Calculated properties

| crystal | symmetry | case | theory | result |
|---|---|---|---|---|
| HfSbSe4 | C2/m, #12 | point defect Sb_Hf^0, simulation box of 36 atoms | r²SCAN+D3(BJ)-ATM | average DOS within approximately ±0.4 eV of the Fermi level 0.315 states/eV per atom |
| ZrSc2Ir6Co3 | C2/m, #12 | - | PBEsol | average DOS within approximately ±0.4 eV of the Fermi level 1.139 states/eV per atom; spin polarization around the Fermi energy -14.90 %; polycrystalline shear modulus in the Voigt-Reuss-Hill approximation 118.7 GPa; Young's modulus E in the Hill approximation 306.4 GPa; highest Γ-point phonon frequency of the simulation cell 294.1 1/cm; largest atomic spin magnetic moment 0.447 μB |